First-principles data

formula, space group, case, method, remark, mode frequency (harmonic) [cm-1], harmonic wavenumber after ¹⁴N → ¹⁵N isotopic substitution at the defect N atom [cm-1], harmonic vibrational frequency with ¹⁸O substituted for ¹⁶O at an O site 1.26 Å from the defect N atom [cm-1]
rutile GeO2, P42/mnm, "Ga on Ge's site next to N on O's site, charge +4, C1 symmetry, local vibrational mode: the highest of 2 found about its light atoms, mainly a stretch of O-N", r2SCAN, "its lab check passed, but had no case like this", 1272, 1251, 1247